First-principles data

r2SCAN meta-GGA predicts that monoclinic Ba₂LaO₆Ta [Pm] has a lattice constant a of 4.069 Å, a unit-cell edge length b of 7.985 Å and a length of lattice vector c of 5.571 Å.

GGA-PBE gives zinc-blende InP [F-43m] a lattice constant a of 5.947 Å, a mass density of 4.604 g/cm3, an average distance from each atom to its closest neighbor of 2.575 Å and a smallest interatomic separation of 2.575 Å. Measurements on it find a = 5.869 Å (sphalerite, 291.15 K) and a density of 4.787 g/cm³ (300 K).

GGA-PBEsol predicts that F substituting for C in a sheet of C (1 in 32) has a lattice constant a of 2.459 Å, a thickness d from the bottommost to the topmost atom of 2.005 Å, a mean dopant-site bond length (CN = 3) of 2.018 Å and an areal strain based on area per atom of -2.216 %.

PBE+D3(BJ) gives W3MoSSe7 [P3m1] a lattice constant a of 3.263 Å and a length of lattice vector c of 25.39 Å.

r2SCAN meta-GGA gives In5AlN6 [R3] a lattice constant a of 6.013 Å and a length of lattice vector c of 16.80 Å.

GGA-PBEsol predicts that Cl substituting for O in wurtzite ZnO [P63mc] (1 in 18) has a lattice constant a of 3.272 Å, a length of lattice vector c of 5.308 Å, a mean dopant-site bond length (CN = 4) of 2.387 Å and a lattice volume change on a per-atom basis of 3.739 %.

PBE+D3(BJ) gives trigonal Ga₄SSe₃ [P3m1] a lattice constant a of 3.740 Å and a length of lattice vector c of 15.74 Å.

rev-vdW-DF2 predicts that P substituting for Te (3-fold site) in SnSb2Te4 [R-3m] (6.25% P) has a lattice constant a of 4.314 Å, a length of lattice vector c of 41.36 Å, a mean dopant-site bond length (CN = 3) of 2.683 Å and a lattice volume change on a per-atom basis of -2.725 %.

GGA-PBE predicts that a Pb_Al center in tetragonal Al₂O₄Zn [I4₁/amd] (substituted fraction x = 1/8) has a lattice constant a of 5.918 Å, a length of lattice vector c of 8.333 Å, a mean dopant-site bond length (CN = 6) of 2.273 Å and a lattice volume change on a per-atom basis of 6.648 %.

GGA-PBEsol gives rhombohedral CdP₂Si [R3m] a lattice constant a of 3.905 Å, a length of lattice vector c of 19.55 Å, a mass density of 3.907 g/cm3, an average distance from each atom to its closest neighbor of 2.292 Å and a smallest interatomic separation of 2.155 Å. Experimentally, CdP2Si (chalcopyrite, I-42d) has a density of 4 g/cm³.

GGA-PBEsol gives orthorhombic GeSi₃Ti₄ [Pmmm] a lattice constant a of 3.616 Å, a unit-cell edge length b of 4.257 Å and a length of lattice vector c of 7.556 Å.

GGA-PBEsol gives triclinic Ir₃Se₄Te₄ [P1̄] a lattice constant a of 6.099 Å, a unit-cell edge length b of 6.147 Å and a length of lattice vector c of 6.267 Å.